| formula | space group | case | functional | remark | result |
|---|---|---|---|---|---|
| a shorted capacitor of polar (Pca21) Hf0.5Zr0.5O2 (111) between W-ended WN(0001) electrodes | - | 6 cation planes thick, ordered alloy, NiAs-type WN strained to fit the film, abrupt single-domain model, polarization counted from cubic fluorite | LDA on r2SCAN+rVV10 geometries | the same calculation in r2SCAN+rVV10 missed its lab check; includes any change in the interface's bonding | change in the electron barrier on polarization switching (pointing away from the electrode minus toward it) -0.57 eV |
| isolated Cu atom adsorbed at the B-type ledge of Pt(111) (triangular microfacet geometry) | - | - | transition-state theory on PBEsol | the same calculation in r2SCAN+rVV10 missed its lab check on barriers | rate per path of hopping on the terrace (25 °C) 2.3e+09 s⁻¹; rate per path of hopping on the terrace (100 °C) 9.3e+09 s⁻¹; rate per path of hopping on the terrace (250 °C) 4.6e+10 s⁻¹; rate per path of hopping on the terrace (400 °C) 1.1e+11 s⁻¹ |
| InP | F-43m | in tension along [100], other stresses relaxed | DFT-r2SCAN | - | transverse strain (perpendicular to the load and to [010], at 15% tensile strain) -4.2 %; transverse strain (perpendicular to the load and to [010], at 17.5% tensile strain) -4.7 %; transverse strain (perpendicular to the load and to [010], at 20% tensile strain) -5.1 %; transverse strain (perpendicular to the load and to [010], at 22.5% tensile strain) -5.5 %; transverse strain (perpendicular to the load and to [010], at 25% tensile strain) -5.8 %; transverse strain (perpendicular to the load and to [010], at 27.5% tensile strain) -6.1 % |
| wurtzite GaN | P6_3mc, #186 | Er atom occupying a Ga lattice site, neutral point defects, number density 1·10²⁰ cm⁻³ | HSE06 (partly with r2SCAN force constants) + T-matrix and Boltzmann transport | the same calculation in r2SCAN missed its lab check; from a small supercell, whose images affect the defect strongly | lattice thermal conductivity at 300 K (perpendicular to c) 102 W/(m K); lattice thermal conductivity at 300 K (along c) 96.4 W/(m K) |
| beta-Si3N4 | - | Mg–P defect pair (Mg_Si–P_Si), charge -1, C1 symmetry, local vibrational mode: the 3rd highest of 4 found about its light atoms, in a phonon gap | DFT-r2SCAN | further local modes may be missing | share of the mode's kinetic energy (on an N 1.68 Å from the defect's P) 0.26; share of the mode's kinetic energy (on an N 1.57 Å from the defect's P) 0.21; share of the mode's kinetic energy (on the defect's P) 0.14; share of the mode's kinetic energy (on a nearby Si, the higher in share of 2 such) 0.05; share of the mode's kinetic energy (on an N 1.67 Å from the defect's P) 0.03; share of the mode's kinetic energy (on a nearby Si, the lower in share of 2 such) 0.02 |
| HfSiO4 | I41/amd | Si on Hf's site, in its lowest form at each charge | DD-r2SCAN | not checked against measurements | transition level above valence band (-1/-2) 6.57 eV; pressure coefficient of the transition level's height above the valence band (-1/-2) 50 meV/GPa; pressure coefficient of the transition level's depth below the conduction band (-1/-2) -25 meV/GPa |
| initially clean Si(100)-p(2×2) with buckled dimers after adsorption of 5.1 Br atoms per nm² | - | reaction 1/2 Br2(g) → Br(surface), surface area of 1.18 nm² per cell | RPBE//r2SCAN+rVV10 | r2SCAN+rVV10 missed its lab check on metals | mean reaction energy (from zero up to this coverage) -1.95 eV; mean reaction energy (from 3.4 per nm² up to this coverage) -1.88 eV |
| gaseous ICl | - | name: iodine monochloride | ωB97M-V//ωB97X-D3(BJ) | - | change in the cation's energy on relaxing from the neutral's geometry -0.06 eV; change in the anion's energy on relaxing from the neutral's geometry -1.20 eV |
| SiO2 on strain-relaxed Si0.25Ge0.75(001) | - | Si atom (bonded to 2 O at 1.62 to 1.64 Å and 2 Si at 2.34 to 2.37 Å; 0.2 Å into the amorphous SiO2 from the interface) in a stack | HSE06 ΔSCF | atoms' shifts narrowly missed their lab check; one small model of the interface; the alloy is an ordered stand-in; the frozen core made Si's shifts 12% too large in test molecules; includes this model's interface dipole | core-level Si 2p binding-energy shift (relative to the mean line inside the Si0.25Ge0.75) 1.50 eV |
| aqueous cleavage of the Si-O bond of Si(OSi(OH)3)2F-OSi(OH)3 (a cluster model of SiO2) by water (helped by H3PO4) | - | 3 added explicit waters, c(etchant) = 1 mol/L, along the associative path | LC-ωPBE-D3(BJ)/SMD//B3LYP-D4 | this method missed its lab check; the change with temperature is unreliable | log10 of the Eyring rate per bond in s⁻¹ (80 °C, 1 mol/L of etchant) 1.2; log10 of the Eyring rate per bond in s⁻¹ (160 °C, 1 mol/L of etchant) 1.0 |
| the gas-phase reaction WOCl4(CO) → WOCl4 + CO | - | - | r2SCAN-D4//PBE0-D3(BJ) | this method missed its lab check | bond dissociation enthalpy at 298 K 27.6 kJ/mol |
| zincblende Si0.5Ge0.5 | - | germanium–silicon divacancy (V_Ge–V_Si), an ordered alloy, charge -3, spin 1/2, about C1 symmetry, nucleus: Ge with 3 Si at 2.43 to 2.45 Å, 3.3 Å from the atom with the most spin | DFT-HSE06 | sensitive to the k-mesh; rough, as it's sensitive to the k-mesh; the isotropic part lacks core polarization | isotropic ⁷³Ge hyperfine coupling a -44.1 MHz; axial ⁷³Ge hyperfine coupling b (A∥ = a + 2b) -1.33 MHz |
| uncovered (110) face of molybdenum | - | band of the in-plane vibration of H bonded to three Mo (mixed with the up-and-down vibration of H bonded to three Mo; the lower in wavenumber of 2 such; one mode per cell) at the reacting site before the step Cl* + H* → HCl (earlier: HCl dissociates at a bond to H), in-plane cell area of 1.1 nm² | DFT-PBEsol | such values missed their lab check in r2SCAN+rVV10 | harmonic wavenumber 841 cm-1 |
| gas-phase formation of GeCl3SiH3 and HCl from GeCl4 and SiH4 by silylation | - | - | ωB97X-D3(BJ) | - | reaction entropy at 298 K and 1 bar 21.9 J/(mol K); zero-point contribution to the reaction enthalpy -2.1 kJ/mol |
| Ga3≡N• dangling bond near the Al2O3/Al0.25Ga0.75N(0001) interface | - | 1.2 Å into the Al0.25Ga0.75N from its (000-1) nitrogen-face interface with Al2O3 (interface 2) | DFT-r2SCAN | one site in one model; the same calculation in HSE06 failed its lab check on Si and SiC | transition level above valence band of Al0.25Ga0.75N (0/-1) 0.99 eV |
| cleavage of free Al(SH)3⁺ into Al(SH)2 and SH with the charge remaining on Al(SH)2 | - | - | ωB97M-V//ωB97X-D3(BJ) | not checked against measurements | dissociation energy at 0 K 1.57 eV |
| cobalt impurity at a Σ13 (510)/[001] symmetric tilt grain boundary in face-centered cubic copper | - | replacing Cu, 3.07 solute atoms per nm² | PBEsol + Landauer transport | the same calculation in r2SCAN missed its lab check on pure metals' clean boundaries; the functionals differ widely on the added resistance; what a magnetic solute adds depends strongly on the functional; may not be converged | specific resistance of one spin channel alone (spin up) 0.256 fΩ m²; specific resistance of one spin channel alone (spin down) 1.11 fΩ m² |
| the gas-phase dissociative ionization e⁻ + nPrCHO → CH2CHO⁺ (rearranged) + C2H5 + 2 e⁻ | - | parent molecule: butanal | ωB97M-V//ωB97X-D3(BJ) | - | thermochemical threshold energy at 0 K 12.50 eV |
| HfN | Fm-3m, #225 | W interstitial defect | RPBE on r2SCAN geometries | not checked against measurements | solution energy (against bulk W) 10.99 eV |
| a-InGaZnO4 at a low density of 5.24 g/cm³ | - | Ga atom (bonded to 5 O; 3.40 Å from the defect) at an O vacancy (charge +2; the missing O was bonded to 2 In and 2 Zn; nearest metals In at 2.4 Å, Zn at 2.4 Å, Zn at 2.5 Å, In at 2.7 Å and Ga at 3.4 Å) | DFT-r2SCAN | such values missed their lab check; a learned potential made the glass | quadrupole coupling C_Q of ⁷¹Ga 12.3 MHz; field-gradient asymmetry η 0.41 |
| C | Fd-3m | O on C's site next to Sn on C's site, charge -2, atom: Sn with 1 O at 1.82 Å and 7 C at 1.93 to 2.55 Å, part of the defect | r2SCAN ΔSCF | such values missed their lab check, which had only other elements | core-level Sn 3d binding-energy shift (relative to Sn on C's site at charge 0) -2.48 eV; initial-state part of the Sn 3d shift (relative to Sn on C's site at charge 0) -2.58 eV; final-state (screening) part of the Sn 3d shift (relative to Sn on C's site at charge 0) 0.10 eV |
| an N vacancy near the interface of pseudomorphic Al0.25Ga0.75N on GaN(0001) | - | 6.0 Å into the Al0.25Ga0.75N from interface 1, the Ga face, (0001), of GaN against Al0.25Ga0.75N, at a site bonded to 1 Al + 3 Ga | DFT-HSE06 | one site in one model; a metastable level; this method missed its lab check | transition level above valence band of Al0.25Ga0.75N (+2/+1) 0.67 eV; transition level below conduction band of Al0.25Ga0.75N (+2/+1) 3.04 eV |
| molecular O2 interstitial defect in a-Ga2O3 | - | site bordering a void, geometry at charge 0: spin-triplet O2, both O atoms without metal bonds | DFT-r2SCAN | a learned potential made the glass; not checked against measurements, and a related check on crystals missed; one site in one model | transition level below conduction band (0/-2) 0.65 eV; transition level below conduction band (0/-1) 0.82 eV; transition level below conduction band (-1/-2) 0.49 eV |
| the gas-phase ion-pair formation e⁻ + CaMe → Ca⁺ + CH3⁻ + e⁻ | - | - | ωB97M-V//ωB97X-D3(BJ) | not checked against measurements | thermochemical threshold energy at 0 K 7.49 eV |
| LaAl2Ge2 | P-3m1, #164 | geometry optimized at the r²SCAN level | HSE06 + Boltzmann transport with a constant mean free path | the same calculation in r2SCAN missed its lab check; so anisotropic that a polycrystal's value can lie far from the mean | apparent carrier density from the size of the mean Hall coefficient at 295 K 1.12 ×10²² cm⁻³; Hall mobility at 295 K per nm of mean free path 3.00 cm²/(V s) |
| α-cristobalite SiO2(101) with 4.9 single silanols per nm² | - | surface O atom (bonded to H and Si, and to Al of the adsorbate; 0.1 Å above the adsorbate-free surface's top heavy atom) beside intact adsorbed AlMe3, coverage 0.61 per nm² | r2SCAN+rVV10 | - | bond length O-H 0.97 Å; bond length O-Si 1.66 Å; bond length O-Al (to the adsorbate) 2.01 Å |
| gaseous SnF4(NMe3) | - | - | PBE0-D3(BJ) | - | shortest Sn-F distance (centre to ligand) 1.898 Å; longest Sn-F distance (centre to ligand) 1.917 Å; Sn-N distance (centre to ligand) 2.266 Å; intrinsic atomic orbital charge on the central Sn 2.10 e; Bader charge on the central Sn 2.69 e |
| the gas-phase dissociative ionization e⁻ + Ga(Me-amd) → Ga + Me-amd⁺ (rearranged) + 2 e⁻ | - | Me-amd: N,N'-dimethylacetamidinato | CCSD(T)//ωB97X-D3(BJ) | not checked against measurements | thermochemical threshold energy at 0 K 11.94 eV |
| Al8Mo3 | C2/m, #12 | Al vacancy, Al on Wyckoff site 4i with its nearest neighbor (Al) at 2.68 Å, monoclinic β = 101° | PBEsol + dilute-defect thermodynamics | not checked against measurements | effective formation energy at low temperature (stoichiometric crystal) 2.28 eV |
| replacement of H2O in [SbCl5(H2O)] by Cl⁻ to form [SbCl6]⁻ in aqueous solution | - | - | DLPNO-CCSD(T)/CBS//B3LYP-D4 plus ωB97M-V/SMD solvation with no outer waters | the same calculation in ωB97M-V/SMD missed its lab check; the method's mean absolute error on like measurements is 9.5 log units | log10 of the binding constant at 25 °C 15.9 |
| gas-phase reaction Cd(NEtMe)2 → Cd(NHMe)(NEtMe) + C2H4 | - | - | ωB97M(2)//PBE0-D3(BJ) | not checked against measurements; a lower saddle may have been missed | activation enthalpy at 298 K (one step) 252.5 kJ/mol |
| Ta interstitial in a-Ru37Ta37N26 | - | atom relaxed after insertion at the largest voids, unweighted mean over sites | DFT-r2SCAN | a learned potential made the glass | Bader charge of Ta (at the easiest hop's saddle) 1.46 e; Bader volume of Ta (at the easiest hop's saddle) 13.5 Å³; magnetic moment of Ta (at the easiest hop's saddle) 0.0 μB; distance from Ta to its nearest atom (at the easiest hop's saddle) 2.05 Å |